| Compound | System | Method | Shortest bond length from Fe to the ligand's ring N [Å] | Longest bond length from Fe to the ligand's ring N [Å] | Shortest Fe–O(hydroxo) bond distance [Å] | Fe–OH bond length (max) [Å] | d_min(Fe–OH2) [Å] | Largest Fe–Ow bond distance [Å] |
|---|---|---|---|---|---|---|---|---|
| [Fe(CH3N5)2(OH)2(H2O)2]+ in water | distorted octahedral, sextet, ligand bound by 2 ring N, protonated at ring N ×2; ligand, in any protonation state: 5-aminotetrazolate | B3LYP-D4/C-PCM with no outer waters | 2.149 | 2.210 | 1.876 | 1.905 | 2.186 | 2.223 |